{"compound": "orthorhombic Cd₂Hg₃S₃Se₂", "space_group": "No. 44", "method": "DFT (PBEsol)", "E_form [eV per atom]": -0.36}